Computed values

compound  case  method  remark  thermodynamic charge transition level ε(0/-1) referenced to the GaN valence band maximum [eV]
a Si dangling bond (backed by three N) with P in place of the Si near the interface of Si3N4 on the polar faces of GaN  5.1 Å into the amorphous Si3N4 from interface 2, the N face, (000-1), of GaN against Si3N4  r2SCAN  one site in one model; one charge is only metastable; the same calculation in HSE06 missed its lab check  2.48